DFT results

When the band of the bend of NH bonded to two Si (the 3rd highest in wavenumber of 3 such; one mode per cell) at the reacting site after the step N-H* + Si(nPr)Cl3 → N-Si(nPr)Cl2* + HCl on β-Si<sub>3</sub>N<sub>4</sub>(0001) with NH<sub>2</sub> and NH coverages of 6.0 and 6.0 nm⁻² (1.5 nm² cell) is calculated with r2SCAN+rVV10 (remark: such values missed their lab check in r2SCAN+rVV10; the product may have lower forms), the harmonic frequency is 921 cm⁻¹ and the harmonic freq. (deuterated, H → D) is 664 cm⁻¹. When the reaction Ru(Me-amd)2(CO)2(g) + 4 NH3(g) → Ru(s) + 8 HCN(g) + 2 CO(g) + 11 H2(g) (Me-amd: N,N'-dimethylacetamidinate) is calculated with optB88-vdW//rev-vdW-DF2 (remark: this method missed its lab check, putting depositions too far uphill), the free energy of reaction, ΔG<sub>r</sub>, at 400 °C and a partial pressure of 1 bar for each gas is -0.34 eV. When near-interface O vacancy in SiO<sub>2</sub>/Si(001) (0.1 Å into the Si from interface 1, total charge +1, reaction: Si-H-Si → Si-Si + H on a nearby anion) is calculated with HSE06 + transition-state theory with a kT/h prefactor (remark: one path at one site in one model; more than one step, with one saddle converged; the products have a lower arrangement; not checked against measurements), the log10 k<sub>r</sub> (s⁻¹, ZPE-corrected, T = 125 °C) is 5.7 and the log10 k<sub>r</sub> (s⁻¹, ZPE-corrected, T = 400 °C) is 8.9. We ran r2SCAN on an O atom (bonded to 2 In, 1 Ga and 2 Zn; 2.91 Å from the defect) at an O vacancy (charge 0; the missing O was bonded to 2 In and 2 Zn; nearest metals Zn at 1.4 Å, Zn at 1.5 Å, In at 2.4 Å, In at 2.6 Å and Zn at 3.6 Å) in a-In–Ga–Zn–O with cation ratio In:Ga:Zn = 3:1:1 (remark: such values missed their lab check; a learned potential made the glass) and found that its C_Q(¹⁷O) is 2.63 MHz and its asymmetry parameter of the nuclear quadrupole interaction is 0.76. When Zr on Si's site next to interstitial K in α-quartz SiO2 (P3221) (charge +1, atom: K with 8 O at 2.43 to 2.96 Å and 5 Si at 2.99 to 3.13 Å, part of the defect) is calculated with PBEsol ΔSCF on r2SCAN geometries (remark: such values missed their lab check, which had only other elements), the K 2p binding energy minus that of interstitial potassium in charge state +1 is -0.11 eV. We ran HSE06 ΔSCF on r2SCAN geometries on an In atom (with a share of the trapped electrons; neighbours O at 2.15, 2.17, 2.23 and 2.23 Å; nearest metal In at 2.78 Å; 4.21 Å from the defect) at interstitial H (charge -1; as a hydroxyl; nearest metals Ga at 2.3 Å, Zn at 2.5 Å, In at 2.6 Å, In at 2.8 Å and Zn at 2.8 Å) in a-In–Ga–Zn–O with cation ratio In:Ga:Zn = 3:1:2 (remark: not checked against measurements; a learned potential made the glass; it may ionize in a larger cell; metals trap two of the electrons, and in HSE06 such forms are almost never as stable as charge +1; without the cell's charged background, about 0.2 eV higher per unit of positive charge) and found that its In 3d BE shift vs. mean In BE of the defect-free film is -0.70 eV. We ran harmonic transition-state theory on r2SCAN+rVV10//rev-vdW-DF2 on the reaction Mo(HBr)NBr2* → MoNBr2* + HBr* on Mo/N-terminated β-Mo2N(001) (remark: the same calculation in rev-vdW-DF2 missed its lab check on barriers; the saddle has no imaginary mode on a rigid slab) and found that its log10 of the site-normalized backward rate constant in s⁻¹ at unit coverages, 300 °C is 11.9. We ran r2SCAN ΔSCF on r2SCAN+rVV10 geometries on a Ti atom (bonded to 4 F, and to O of the surface) of intact adsorbed TiF4 on Ir(111) surface with a 1/4 ML (2×2) oxygen overlayer in fcc hollow sites (coverage 0.98 per nm²) (remark: not checked against measurements; partly dissociated, with a bond stretched by over 18%; a bond of the surface opens; less sure for a transition metal in a compound) and found that its work-function-corrected Ti 2p3/2 binding energy shift vs. Ti with 4 bonded F neighbours in TiF<sub>4</sub> vapour (Φ of the adsorbate-free surface added) is -5.39 eV, its initial-state Ti 2p3/2 binding energy shift (vs. Ti bound to 4 F in gaseous TiF<sub>4</sub>, work function of the adsorbate-free surface added) is -1.38 eV and its final-state (FS) term of the Ti 2p3/2 CLS (ref. Ti bound to 4 F in TiF<sub>4</sub> gas, adsorbate-free surface WF added) is -4.01 eV.